DFT results

HfSe2 (hafnium diselenide), 2D slab; vdW-DF-cx; CBM depth below vacuum 5.04 eV
LiHS (space group Pmc21); DFT (PBE); calculated widest band gap in the vicinity of the Fermi level 3.509 eV; calculated energy gap between occupied and unoccupied states 3.509 eV
SnSeTe, As substituting for Se in a sheet, 25% As; DFT (PBEsol) (remark: doubtful); workfunction 4.96 eV
Ti4Nb3Al9 (space group P4/mmm); DFT (PBE); DOS within ~0.4 eV of EF 0.625 states/eV per atom
BaSrTi2O6 (BST50) (space group P4mm), Zr incorporated on the Ti sublattice (Zr_Ti) (6-fold site), site fraction 1/6; DFT (PBE); a-axis length 4.000 angstrom; length of lattice vector c 8.183 angstrom; mean dopant–neighbour distance over the 6 closest atoms 2.090 angstrom; relative change in volume per atom 2.249 %
GaAl2As3 (space group Imm2), (100) surface, 12.1 Å film; HSE06@PBE; CBM depth below vacuum 3.89 eV
Cr3Te (space group Fm-3m); WC (remark: doubtful); magnetic moment per atom 0.01 Bohr magnetons per atom
Cs4PF(100) (space group Pmn21), 8.5 Å thin film; WC (remark: doubtful); DOS within ~0.2 eV of EF 0.285 states/eV per atom